| formula | space group | functional | remark | energy of mixing from AuIn2 and AgIn2 in the Fm-3m structure [meV/atom] |
|---|---|---|---|---|
| AgAuIn4 | P4/mmm | OFR2 | doubtful: it includes the strain energy of another functional's geometry | 0.163 |